Calculated properties

We ran PET-MAD-S 1.6 (machine-learned potential) on MoTa₇ (Cmmm, #65) and found that its G_VRH is 51.00 GPa, its Young's modulus (Voigt–Reuss–Hill average) is 137.2 GPa and its Voigt-Reuss-Hill Poisson ratio ν_VRH is 0.345.
When a neutral copper-site vacancy (V(Cu)) in CuKS (P6₃/mmc, #194) (24-atom cell, from the pure elements) is calculated with r2SCAN+D4, the formation energy E_f is 0.06 eV.
We ran MVS on a neutral phosphorus-site vacancy (V(P)) (next to 3 Al and 1 Ga) in Al₂GaP₃ (P6₃mc, #186) (36-atom cell) (remark: doubtful: the moment doesn't fit the electron count, so bands are partly filled on this k-mesh) and found that its calculated max. energy gap near E_F is 1.312 eV and its calculated gap between the highest occupied and lowest unoccupied levels is 0.000 eV.
When a neutral aluminum-site vacancy (V(Al)) (site 3 of 4) in Al₂As₂InP (P3m1, #156) (48-atom cell) is calculated with DFT (PBEsol) (remark: doubtful), the net μ_spin per cell is 0.974 μB.
When the Se₄V₅ (101) surface (I4/m, #87) (12.3 Å film) is calculated with OFR2 (remark: doubtful: the cells may differ in a second way, such as a distortion that only some of them made, so their differences needn't come from the stated change), the average DOS within approximately ±0.2 eV of the Fermi level is 0.665 states/eV per atom.
When Cd substituting for Co in Co2FeAl (Fm-3m) (1 in 16) is calculated with PBEsol+DMFT, the largest persistent d-electron local moment in the paramagnet is 2.524 μB and the largest instantaneous d-electron local moment is 2.743 μB.
We ran PBEsol+SOC on Pt substituting for Si in Mg2SiO4 (Fd-3m) (1 in 8) and found that its net μ_spin per cell is 2.017 μB, its largest atomic spin magnetic moment is 1.034 μB and its maximum absolute local orbital moment is 0.185 μB.
We ran r2SCAN meta-GGA on a platinum dopant on a silver site (Pt(Ag)) in AgCa₂In (Fm3̄m, #225) (1 in 8) and found that its average DOS within approximately ±0.4 eV of the Fermi level is 0.589 states/eV per atom.
We ran HISS+SOC on the MoN₃Y (001) surface (C2/c, #15) (11.5 Å film) and found that its ionization potential is 6.73 eV.
When CdCu₂SiTe₄ (Fmm2, #42) is calculated with HSE06 hybrid DFT, the atomic volume is 28.2 Å³ per atom.
We ran r2SCAN meta-GGA on In₂MgSc₃ (P4/mmm, #123) and found that its average DOS within approximately ±0.2 eV of the Fermi level is 0.682 states/eV per atom.
When CrFeIr₆ (Pmma, #51) is calculated with DFT (PBEsol) (remark: not the ground state), the atomic volume is 13.5 Å³ per atom.
We ran PET-OMat-S (machine-learned potential) on Sc₄SiZn₃ (R3̄m, #166) and found that its G_VRH is 34.47 GPa, its Young's modulus (Voigt–Reuss–Hill average) is 90.18 GPa, its c11 is 151.4 GPa, its c12 is 52.32 GPa, its c13 is 30.84 GPa and its c33 is 173.4 GPa.
When the Ge₂Rh₂U (100) surface (P4/nmm, #129) (4.1 Å film) is calculated with HSE06 hybrid DFT (remark: not the ground state; doubtful), the work function φ is 3.76 eV.
We ran HSE06 hybrid DFT on the ordered ScSe₀.₅S₀.₅ (112̄0) surface (R3m, #160) (10.9 Å film) and found that its work function φ is 3.12 eV.
When a gold dopant on a palladium site (Au(Pd)) in CaPdRhY (F4̄3m, #216) (1 in 8) is calculated with OFR2, the average DOS within approximately ±0.4 eV of the Fermi level is 0.448 states/eV per atom.
We ran DFT (PBEsol) on FeN₃Sr₃ (P6₃/m, #176) and found that its average DOS within approximately ±0.4 eV of the Fermi level is 0.378 states/eV per atom and its largest atomic spin magnetic moment is 1.444 μB.
We ran HSE12 on the InSe₃Y (010) surface (P2₁/m, #11) (4.1 Å film) and found that its ionization potential is 6.55 eV.
When Heusler-type trimanganese silicide is calculated with DFT (PBEsol) (remark: doubtful), the lattice parameter a is 5.567 Å, the ρ is 7.428 g/cc, the average nearest-neighbour interatomic distance is 2.410 Å and the smallest interatomic separation is 2.410 Å. As measured, it has a = 5.726 Å (DO3, powder, X-ray diffraction) and a density of 6.71 g/cm³ (low temperature form, pycnometry).
When a neutral Sb vacancy (8-fold site) in Ba7Sb4O (C2/m) (36-atom cell, from the pure elements) is calculated with r2SCAN+rVV10 (remark: doubtful: it includes the strain energy of another functional's geometry), the formation energy E_f is 4.01 eV.
When Ca3Y3As2PS3 (Cm) is calculated with r2SCAN meta-GGA, the ΔH_f is -2.08 eV per atom.
When a sulfur dopant on an oxygen site (S(O)) (4-fold site) in lead(IV) oxide (Pnma, #62) (6.25% S) is calculated with r2SCAN meta-GGA, the lattice parameter a is 9.004 Å, the lattice parameter b is 3.453 Å, the unit-cell parameter c is 5.686 Å, the average bond length at the dopant site (4 nearest neighbors) is 2.620 Å and the per-atom volume change ΔV/V_0 is 9.822 %.
When a (112̄0)-oriented film of Au₂Bi₂InSb (about 9 Å thick (on the ordered crystal's own axes), with Ag for the outermost In) is calculated with SG4, the average DOS within approximately ±0.2 eV of the Fermi level is 0.440 states/eV per atom.
We ran HSEsol on Hf substituting for Co in Co2ZrSi2 (I4/mmm) (1 in 10) and found that its average DOS within approximately ±0.4 eV of the Fermi level is 0.323 states/eV per atom.